Simulation summary

At the r2SCAN molecular dynamics level, the recoil ejection of HfF from the surface of (001) face of monoclinic HfO2, reconstructed while bare and then modified by replacing O with 2 F at 11.4 per nm² (Hf at z_top − 1.41 Å (z_top = highest atom), HfF kicked as one unit along the outward normal with its shared ligands, bonded to the surface via 3 Hf-O, 3 Hf-F and 1 F-Hf, A = 1.06 nm², T = 0 K, 22.13 eV recoil, single trajectory, fragment = kicked atoms + ligands that went with them − any that came off) (remark: may be off, as the trajectory didn't conserve energy well) shows a height of the departing fragment above its starting position at 313.66 fs of 6.51 Å and a height of the departing fragment above its starting position at 351 fs of 7.01 Å.